Calculated properties

[HSE06+SOC] germanium/Si0.1875Ge0.8125 interface on a (001) Si0.03125Ge0.96875 substrate: CBM of the second layer relative to the first layer = -0.00598 eV, VBM of the first layer relative to the second layer = 0.131 eV, theoretical bandgap of the first layer = 0.714 eV, theoretical bandgap of the second layer = 0.839 eV
[HSE06+SOC] gallium phosphide/aluminum phosphide interface on a (110) GaAs0.75P0.25 substrate: CBM of the second layer relative to the first layer = -0.426 eV, VBM of the first layer relative to the second layer = 0.585 eV, theoretical bandgap of the first layer = 1.94 eV, theoretical bandgap of the second layer = 2.10 eV; vs experiment: the interface of AlP with GaP (zincblende): valence band offset 0.55 eV (GaP's edge is the higher)